Calculated properties

Q: What does PBE give for ZnTe in F-43m (+1% biaxial strain in the (001) plane, other dimensions held)?
A: The mean distance to the nearest neighbour is 2.694 Å, the shortest distance from Zn to its first shell of neighbours is 2.694 Å and the longest distance from Zn to its first shell of neighbours is 2.694 Å.

Q: What does PBE+D3(BJ) give for PbSiP2 in R3m (on the lattice of PbSiAs2)?
A: The mean distance to the nearest neighbour is 2.371 Å and the mean distance from the P site to its first shell of neighbours is 2.357 Å.

Task: estimate the PBEsol result for trigonal yttrium oxide fluoride (+2.4% biaxial strain in the (0001) plane, other dimensions held).
Answer: mean distance to the nearest neighbour 2.303 Å, shortest distance from F to its first shell of neighbours 2.431 Å and longest distance from F to its first shell of neighbours 2.725 Å

Q: What does PBEsol give for red copper oxide (Cu2O) in Pn-3m (+3% uniaxial strain along [111], other dimensions held)?
A: The mean distance to the nearest neighbour is 1.858 Å, the shortest distance from Cu to its first shell of neighbours is 1.858 Å and the longest distance from Cu to its first shell of neighbours is 1.862 Å.

Task: estimate the PBE result for LaBiAl2O6 in P-3m1 (on the lattice of LaLuAl2O6).
Answer: mean distance to the nearest neighbour 1.940 Å and mean distance from the Bi site to its 6 nearest neighbours 2.337 Å

Task: estimate the PBEsol result for Ti3WC4 in Pm-3m (on the lattice of V3WC4).
Answer: mean distance to the nearest neighbour 2.094 Å and mean distance from the Ti site to its 6 nearest neighbours 2.094 Å

Task: estimate the PBEsol result for Hf3ZrO8 in Amm2 (+3% uniaxial strain along [001], other dimensions held).
Answer: mean distance to the nearest neighbour 2.051 Å, shortest distance from Zr to its first shell of neighbours 2.062 Å and longest distance from Zr to its first shell of neighbours 2.066 Å

Task: estimate the PBEsol result for Sn3Se2Te in I4/mmm (on the lattice of Pb3Se2Te).
Answer: mean distance to the nearest neighbour 3.035 Å and mean distance from the Sn site to its 6 nearest neighbours 3.114 Å

Q: What does PBE give for Hf3Zr4N7 in C2/m (+3% biaxial strain in the (100) plane, other dimensions held)?
A: The mean distance to the nearest neighbour is 2.307 Å, the shortest distance from N to its first shell of neighbours is 2.282 Å and the longest distance from N to its first shell of neighbours is 2.388 Å.

Task: estimate the PBEsol result for titanium(IV) carbide (TiC) in P63mc (on the lattice of SnC).
Answer: mean distance to the nearest neighbour 2.153 Å and mean distance from the Ti site to its 4 nearest neighbours 2.179 Å

Task: estimate the r2SCAN result for BaSrHf2O6 in Imm2 (+2.25% shear strain between [100] and [010]).
Answer: mean distance to the nearest neighbour 2.192 Å, shortest distance from Sr to its first shell of neighbours 2.625 Å and longest distance from Sr to its first shell of neighbours 2.740 Å

Task: estimate the rev-vdW-DF2 result for Mo3SnSe8 in Pmm2 (on the lattice of Mo3SnS8).
Answer: mean distance to the nearest neighbour 2.534 Å and mean distance from the Se site to its 3 nearest neighbours 2.563 Å

Q: What does PBEsol give for In2TeS in Ima2 (+2.4% biaxial strain in the (001) plane, other dimensions held)?
A: The mean distance to the nearest neighbour is 2.812 Å, the shortest distance from Te to its first shell of neighbours is 2.830 Å and the longest distance from Te to its first shell of neighbours is 2.830 Å.

Task: estimate the PBE result for Nb4ZrN5 in Immm (on the lattice of Hf4ZrN5).
Answer: mean distance to the nearest neighbour 2.246 Å and mean distance from the Nb site to its 6 nearest neighbours 2.283 Å

Task: estimate the PBE+D3(BJ) result for HfReS3Se in P3m1 (+1.5% shear strain between [1-100] and [0001]).
Answer: mean distance to the nearest neighbour 2.484 Å, shortest distance from Hf to its first shell of neighbours 2.504 Å and longest distance from Hf to its first shell of neighbours 2.648 Å

Task: estimate the PBEsol result for BaSrHfZrO6 in Pmmm (+2.25% shear strain between [001] and [010]) (remark: doubtful: the cells may differ in a second way, such as a distortion that only some of them made, so their differences needn't come from the stated change).
Answer: mean distance to the nearest neighbour 2.209 Å, shortest distance from Hf to its first shell of neighbours 2.051 Å and longest distance from Hf to its first shell of neighbours 2.099 Å